DFT results

At the revPBE+D3 level, beta-gallium nitride (under uniaxial strain of +0.8% in the [001] direction) shows a theoretical bandgap energy of 1.5 eV. In the lab, unstrained GaN (zincblende, F-43m) shows a band gap of 3.3 eV (low temperature).

At the PET-MAD-S 1.6+D3(BJ) (machine-learned potential) level, 2H beta-gallium selenide (-0.75% biaxial strain parallel to (0001)) shows a ΔE vs. the undeformed cell of 1.063 meV atom⁻¹ and a mean biaxial stress (tension positive) of -0.948 GPa.